Calculated properties

Crystal & Symmetry & Case & Theory & Remark & Result \\
\hline
HfSnO4 (hafnium tin oxide) & P4/mmm & - & HSE03 & - & calculated electronic band gap 2.00 eV \\
Eu12Zn6Ge (europium zinc germanide) & Im-3 & - & PBE+U & - & formation energy per atom -0.19 eV per atom \\
ZrHfSe4 & P-4m2 & - & DFT (PBEsol) & - & mean atomic volume 23.3 Å³/atom \\
Mn2NiAuSb2 (manganese nickel gold antimonide) & R3m & at 8 GPa & DFT (PBEsol) & - & calculated electronic band gap 0.00 eV \\
intermetallic HfZrNiAl & F-43m & - & PET-OMat-S (machine-learned potential) & without LO-TO splitting & maximum zone-center phonon frequency (no LO-TO splitting) 257 cm-1 \\
δ′-niobium(III) nitride & - & -1% biaxial strain in the (0001) plane & DFT (PBEsol) & - & N(E) within ~0.2 eV of E_F 0.190 states/eV per atom; Fermi velocity averaged over the Fermi surface 4.677 10⁵ m/s; strain-induced change in total energy 5.152 meV atom⁻¹; average of the two in-plane principal stresses (tension taken as positive) -7.727 GPa \\
HfVO4 & Pc & on the lattice of HfWO4 & DFT (PBEsol) & - & net magnetization 0.17 μB per atom \\
orthorhombic zinc tin nitride & Pna2_1 & - & PET-OMAD-S (machine-learned potential) & - & formation energy per atom -0.08 eV per atom \\